Sc2O2Te (C2/c)
functional: DFT-HSE06
theoretical E_g: 1.78 eV